Calculated properties

Compound & Space group & Functional & Average volume per atom [Å3/atom] \\
\hline
N2TiW & P-6m2, No. 187 & PET-OMAD-S (machine-learned potential) & 10 \\